Computed values

Neutral arsenic on the aluminum site (As_Al) (site 1 of 2) in Al2BAs3 in P3m1 (vs. pure elements, 24 atoms/cell) was studied in revPBE (remark: doubtful: it includes the strain energy of another functional's geometry), where its defect formation energy equals 2.22 eV.
Within r2SCAN, a neutral vacant antimony site (Va_Sb) (site 1 of 2) in In5P2AsSb2 in Cm (vs. pure elements, 30 atoms/cell) (remark: doubtful) is found to have a defect formation energy of 1.96 eV.